Computed values

orthorhombic Ba2CuO3 (Immm, orthorhombic), Y_Ba defect, substituted fraction x = 1/10
functional: vdW-DF2
remark: doubtful: the average over energy may be far from the value at the Fermi level itself, and can even change the other way
density of states within about 0.4 eV of the Fermi energy: 0.177 states/eV per atom

orthorhombic V3GaN (Cmcm, orthorhombic), neutral Ga_V defect (site 2 of 2), periodic cell with 30 atoms
functional: HSE06
density of states within about 0.4 eV of the Fermi energy: 0.451 states/eV per atom

monoclinic Bi3SbS3Te3 (Cm, monoclinic), neutral V_S defect (next to 3 Sb), periodic cell with 30 atoms
functional: r²SCAN+D3(BJ)
mean outward displacement of first-shell atoms from the defect site: -0.013 Å
maximum host-atom displacement: 0.510 Å

monoclinic Mg3AlCd17Te21 (Cm, monoclinic)
functional: r2SCAN
lattice constant a: 8.005 Å
lattice parameter b: 13.96 Å
cell parameter along the c axis: 26.47 Å